First-principles data

Compound, Space group, Functional, Result
Al4Au2Pd, R-3m, N12, mean density of states in a window of roughly ±0.2 eV centred on EF 0.337 states/eV per atom
Ni5PtPd2, Cmmm, r2SCAN, mean density of states in a window of roughly ±0.2 eV centred on EF 1.254 states/eV per atom; spin polarization ratio near the Fermi energy -76.57 %; largest atomic spin magnetic moment 0.893 Bohr magnetons